| formula | symmetry | functional | states at the Fermi level [per eV per atom] |
|---|---|---|---|
| Ca2PtAg | P21/m | r2SCAN | 0.35 |
| NiPdAl2 | P4/mmm | r2SCAN | 0.34 |